## Ga₄BP₅ (space group R3m, no. 160), at 3 GPa
PET-OMat-S (machine-learned potential) results
atomic volume: 18.3 Å3/atom

## BiSbSe₃ (space group C2/m, no. 12)
HSE06+D3 results
atomic volume: 28.9 Å3/atom

## CuAg₇ (space group Fm3̄m, no. 225), -1% biaxial strain in the (100) plane
r2SCAN results
atomic volume: 16.5 Å3/atom

## Sc₂Cu₂In (space group P4/mbm, no. 127)
TM results
remark: doubtful: the cell isn't fully relaxed
atomic volume: 17.6 Å3/atom

## Sc₄Ir₃Pd (space group Cmmm, no. 65)
r2SCAN results
atomic volume: 17.0 Å3/atom

## LaRh₆Ge₄ (space group P6̄m2, no. 187)
r2SCAN results
atomic volume: 15.8 Å3/atom

## Ba₂RhPdSn₄ (space group Amm2, no. 38), at 6 GPa
r2SCAN results
atomic volume: 24.9 Å3/atom

## Co3Al4 (space group I4/mmm)
r2SCAN results
remark: doubtful
atomic volume: 12.6 Å3/atom

## Pb₂ZnSe₂Te (space group I4̄m2, no. 119)
SevenNet-0 (machine-learned potential) results
atomic volume: 35.7 Å3/atom

## Ti3Cu2In3 (space group P-62m), -0.8% biaxial strain in the (0001) plane
r2SCAN results
atomic volume: 17.1 Å3/atom

## BaMg₂Hg₃O₆ (space group C2/m, no. 12)
MACE-MPA-0 (machine-learned potential) results
atomic volume: 16.9 Å3/atom

## InAl₃BP₅ (space group R3m, no. 160)
PET-MAD-S 1.6 (machine-learned potential) results
atomic volume: 19.8 Å3/atom

## YCo₂As₂ (space group I4/mmm, no. 139)
r2SCAN results
atomic volume: 15.7 Å3/atom

## Ge₂Sn₄Se₅Te (space group P3m1, no. 156)
PBEsol results
atomic volume: 25.5 Å3/atom

## Mg₃Y₃AgCuZn (space group P6̄, no. 174)
r2SCAN results
atomic volume: 22.5 Å3/atom

## CaTiGe₂O₇ (space group C2, no. 5), -0.5% biaxial strain in the (001) plane
MACE-MPA-0 (machine-learned potential) results
atomic volume: 12.7 Å3/atom